Simulation summary

GGA-PBE predicts that Pb₂HfSnO₆ (space group P4/mmm, #123) has an atomic volume of 14.2 Å³/atom.